The initial uptake of MoCl5 after the inhibitor pyridine (100 Pa; a layer with a one-molecule gap in each cell wherever it stays) on bare Mo(110) versus amorphous TiO2 with 4.1 OH per nm² (precursor at 10 Pa) was studied in transition-state theory on rev-vdW-DF2//r²SCAN+rVV10 (no better than guessing on published processes) (remark: this method missed its lab check on sticking probabilities; first steps on ideal surfaces, not a film's selectivity; one patch of a glass that a learned potential made; this approach missed its lab check on selectivity; uptake on Mo(110) may be too high), where its base-10 logarithm of the uptake rate on Mo(110) relative to TiO$_2$ at 250 °C equals 0.3.